DFT results

| Formula | Symmetry | Case | Theory | Result |
|---|---|---|---|---|
| white tin (Sn) | - | biaxial ε_∥ = +2%, (110) plane | PBEsol | lowest q = 0 optical phonon frequency ν_opt (minus sign if imaginary) 44.72 cm^-1 |
| Hg₂Be₃S₂Te₃ | Imm2 | - | HSE06 | calculated E_g 0.8 eV |